At the r²SCAN level, rhombohedral B2 O6 Ra1 Ti1 (R-3m) shows a nearest-neighbour bond length d(B–O) of 1.37 Å, a nearest-neighbour bond length d(Ti–O) of 1.95 Å and a nearest-neighbour bond length d(Ra–O) of 3.01 Å.